We ran PBEsol on r2SCAN geometries on vacancy-mediated migration of Co in hexagonal Zr (P63/mmc, #194) (substitutional on the Zr site, paired with V_Zr) (remark: the same calculation in r2SCAN missed its lab check on differences between solutes; a lower path may be missing) and found that its diffusion activation energy at the equilibrium vacancy concentration is 2.76 eV and its Ea for diffusion at constant cv is 0.59 eV.

When vacancy-mediated migration of Al in tetragonal Ti2N (P42/mnm, #136) (Ti-substitutional, in a pair with V_Ti, rich limits at Δμi = 0 or zero vacancy formation energy, whichever is reached first, without other compounds) is calculated with PBEsol on r2SCAN geometries (remark: the same calculation in r2SCAN missed its lab check; diffusion in real samples may be far faster), the activation energy of diffusion with equilibrium vacancies, Ti-rich is 6.20 eV and the activation energy of diffusion with equilibrium vacancies, N-rich is 3.99 eV.